Calculated properties

Within ωB97X-D3(BJ), the gas-phase protolysis TiCpCl3 + HCOOH → Ti(HCOO)CpCl2 + HCl is found to have a d(Ti-Cl) for the reacting bond of reactant 1 of 2.21 angstrom, a Mayer bond index for the Ti-Cl bond that reacts in the first reactant of 1.14, a q_Hirshfeld(Ti) in the first reactant of 0.35 e, a r(H-O) for the reacting bond of reactant 2 of 0.97 angstrom and a H–O Mayer bond order in the second reactant (reacting bond) of 0.95.

Within r2SCAN+rVV10, monolayer MoSe2 with an adsorbed Mo_3 cluster (most stable structure located, not reacted with the substrate) (remark: this method missed its lab check; rests on an intact structure that is metastable against reacting with the surface; the flat form isn't level) is found to have a per-atom dissociation energy of the supported cluster into isolated adatoms of 1.37 eV, an energy required to detach a single atom from the cluster onto the bare surface as an isolated adatom of 2.12 eV, an energy per atom above the bulk-metal reference of 3.65 eV and an E_bind per atom, free-atom reference (positive = stable) of 2.33 eV.